Task: estimate the SCAN result for CoRu [R-3m, no. 166] (at the lattice parameters of CoFe).
Answer: density of states within about 0.2 eV of the Fermi energy 1.039 states/eV per atom, ⟨vF⟩ 5.022 10⁵ m/s and max. atomic spin moment ms 1.270 μB

Q: What does PW91 give for N5NbTi3Zr [I4mm, no. 107] ((001) in-plane biaxial strain of -1.5%)?
A: The density of states within about 0.2 eV of the Fermi energy is 0.367 states/eV per atom.

Q: What does r2SCAN meta-GGA give for As2GaIn [R-3m, no. 166]?
A: The density of states within about 0.2 eV of the Fermi energy is 0.529 states/eV per atom.

Task: estimate the DFT-LDA result for α-SnO [P4/nmm].
Answer: density of states within about 0.2 eV of the Fermi energy 0.054 states/eV per atom

Q: What does DFT (PBEsol) give for MoN2Ti [P63/mmc, no. 194] (at 8 gigapascals)?
A: The density of states within about 0.2 eV of the Fermi energy is 0.581 states/eV per atom.

Q: What does r2SCAN meta-GGA give for Pd [Fm-3m]?
A: The density of states within about 0.2 eV of the Fermi energy is 2.073 states/eV per atom, the ⟨vF⟩ is 2.919 10⁵ m/s, the Hill shear modulus is 42.71 GPa, the Hill-averaged Young's modulus is 119.1 GPa, the elastic stiffness constant C11 is 218.8 GPa and the elastic stiffness constant C12 is 172.3 GPa.
Experimentally, it has a shear modulus of 48 GPa (polycrystal, 298 K), a Young's modulus of 121 GPa, a C11 of 227 GPa (cubic, single crystal, 298 K, adiabatic) and a C12 of 177.1 GPa (single crystal, 293 K, ultrasonic).

Task: estimate the DFT (PBEsol) result for GeSi2Sn [Pmm2, no. 25].
Answer: density of states within about 0.2 eV of the Fermi energy 0.133 states/eV per atom

Q: What does DFT (PBEsol) give for C2TaV [I41/amd, no. 141]?
A: The density of states within about 0.2 eV of the Fermi energy is 0.494 states/eV per atom.

Task: estimate the DFT (PBE) result for NiPdSn2 [P21/m, no. 11].
Answer: density of states within about 0.2 eV of the Fermi energy 0.366 states/eV per atom

Task: estimate the DFT (PBEsol) result for HfScAuGa [F-43m].
Answer: density of states within about 0.2 eV of the Fermi energy 1.254 states/eV per atom and ⟨vF⟩ 2.085 10⁵ m/s

Q: What does DFT (PBE) give for CuGaSe2 [I41/amd, no. 141]?
A: The density of states within about 0.2 eV of the Fermi energy is 0.401 states/eV per atom and the energy relative to the I-42d phase is 227.7 meV atom⁻¹.

Q: What does DFT (PBEsol) give for MoNbW [Fmm2, no. 42] (+3.6% equibiaxial strain in (001), other strain components zero)?
A: The density of states within about 0.2 eV of the Fermi energy is 0.517 states/eV per atom, the ⟨vF⟩ is 7.301 10⁵ m/s, the energy relative to the unstrained structure is 67.19 meV atom⁻¹ and the average in-plane stress (tensile positive) is 17.57 GPa.